Simulation summary

hydroxylated MgO(111), with 13.1 bridging OH per nm², band of the antisymmetric Mo-O stretch of O bonded to Mo (one mode per cell) at the reacting site after the step O-H* + MoO2Cl2 → O-MoO2Cl* + HCl, 0.9 nm² cell by r2SCAN+rVV10 (remark: the product may have lower forms) => mean length of the bonds involved in the stretch 1.703 Å, interatomic force constant along the bond axis, from the Cartesian Hessian 44.8 eV/Å²
α-cristobalite SiO2(101) with 4.9 single silanols per nm², reaction O-Hf(MeCp)2(OMe)* + NH3 → O-Hf(MeCp)2(NH2)* + MeOH (co-reactant's ligand exchange; following O-H* + Hf(MeCp)2Me(OMe) → O-Hf(MeCp)2(OMe)* + CH4; the grafted Hf is bonded to one O of the surface), 1.63 nm² cell by ωB97M-V//r2SCAN+rVV10 (remark: r2SCAN+rVV10 missed its lab check on barriers; a higher saddle may lie on the way; a lower path may exist) => barrier height referenced to the adsorbed state 1.44 eV, transition-state energy relative to the separated reactants 1.01 eV, reverse activation barrier with an intermediate as starting state 0.98 eV
the reaction SiH4* → SiH3* + H* on Ru(0001) precovered with 11.8 Si per nm², 1.02 nm² cell by RPBE//rev-vdW-DF2 (remark: an adsorbed state may be short-lived; the layer has a lower arrangement that the search missed; the reactant is unbound in this method, so this means little) => activation barrier relative to the adsorbed reactant 0.29 eV
clean copper (111) surface, reaction HfCl4 → HfCl3* + Cl* at a full inhibitor layer of CF3COOH (bound by CF3COOH → C2O2F3* + ½ H2; 6.1 per nm²), 1.48 nm² cell, gas at 10 Pa by transition-state theory on optB88-vdW//r2SCAN+rVV10 (remark: not checked against measurements; the inhibitors move aside, over an unknown barrier; the top may be a constrained point on the way into the layer; with estimated vibrations) => log₁₀ of the net reaction rate per surface site (s⁻¹) at 150 °C, side reactions ignored -19.2, log₁₀ of the net reaction rate per surface site (s⁻¹) at 250 °C, side reactions ignored -15.5, log₁₀ of the net reaction rate per surface site (s⁻¹) at 350 °C, side reactions ignored -13.0
gaseous Sn(NHMe)4, name: tetrakis(methylamido)tin by ωB97M-V//ωB97X-D3(BJ) => proportion of N 2p character in the extra electron's orbital in the optimised anion structure 34 %, proportion of Sn 5p character in the extra electron's orbital in the optimised anion structure 30 %, proportion of Sn 5s character in the extra electron's orbital in the optimised anion structure 20 %, proportion of the added electron's orbital lying outside the occupied shells of the free atoms at the optimized anion geometry 5 %, excess-electron orbital RMS radius (optimised anion) 2.2 Å
Si(001)-(2×1) with H on the surrounding sites and one subsurface C atom right under the reaction site, reaction Ge2H6(g) → GeH3* + GeH3* (dissociative adsorption) at the two atoms of one dimer (bare Si and bare Si), 2.36 nm² cell by r2SCAN+rVV10 (remark: this method missed its lab check on barriers; a lower path may exist) => barrier height referenced to the adsorbed state 0.82 eV, transition-state energy relative to the separated reactants 0.28 eV, reverse activation barrier E_a(rev) 2.96 eV, overall energy barrier (largest rise from any state to a later one) 0.82 eV
Mo((CH3)3CN)2(HN(CH3)2)(N(CH3)2)N adsorbed on Mo/N-terminated β-Mo2N(001) by rev-vdW-DF2 (remark: this method missed its lab check) => formation energy referenced to solid Mo and gas-phase CH4, NH3 and H2 5.72 eV
replacement of H2O in [BF3(H2O)] by F⁻ to form [BF4]⁻ in aqueous solution by r2SCAN-D4/SMD//B3LYP-D4 with no outer waters (remark: the same calculation in ωB97M-V/SMD missed its lab check; the method's mean absolute error on like measurements is 8.8 log units) => decadic logarithm of the complexation constant at 25 °C 25.2